r²SCAN run on YSc5Rh3Pd3 (Imm2) finished: formation energy = -0.96 eV per atom
r²SCAN run on ScTiIr, (001) film, about 8 Å thick (on the ordered crystal's own axes), with Y for the outermost Sc (remark: doubtful) finished: work function = 2.98 eV
HSE run on Ni6InSb (P4/mmm), neutral Sb-on-Ni antisite (next to 8 Ni and 4 Sb), 32-atom cell, from the pure elements (remark: doubtful: it includes the strain energy of another functional's geometry) finished: formation energy = 2.00 eV
r²SCAN run on Ru6Pt (R-3m), (0001) surface, 15.4 Å film finished: mean distance to the nearest neighbour = 2.630 Å, distance between the film's outermost nuclei = 13.10 Å, shortest distance between two atoms = 2.613 Å
r²SCAN run on ordered Ga0.5Al0.5Sb (R3m), tin incorporated on the gallium sublattice (site 2 of 2), 1 in every 8 substituted finished: lattice constant a = 4.394 Å, lattice constant c = 42.80 Å, mean distance from the doped site to its 4 nearest neighbours = 2.835 Å, change in volume per atom = 2.270 %
GGA-PBEsol run on Cs2Ag2ZrS3Se (P1), neutral O interstitial, 36-atom cell, from the pure elements finished: formation energy = -1.12 eV
GGA-PBEsol run on alpha-Rb2Te (Pnma), (010) surface, 11.0 Å film finished: electron affinity = 1.67 eV [lab value: Rb2Te (phase not stated): electron affinity 0.5 eV]
vdW-DF3-opt1 run on SrRuPF (P4/nmm), (100) surface, 4.0 Å slab finished: ionization potential = 4.19 eV